DFT results

r²SCAN run on BaB2S3O13 in No. 62 finished: F_vib(50 K) = 107 meV atom⁻¹, F_vib(100 K) = 105 meV atom⁻¹, F_vib(200 K) = 98 meV atom⁻¹, F_vib(298 K) = 84 meV atom⁻¹, F_vib(600 K) = 16 meV atom⁻¹, F_vib(1000 K) = -123 meV atom⁻¹
HSE06 run on Mg4MnTe5 in I-4 finished: high-frequency dielectric constant = 5.15, refraction index = 2.27, birefringence magnitude = 0.000, optical reflectivity at photon energies below E_g = 0.151, electronic contribution to the polarizability = 45.7 Å³ per formula unit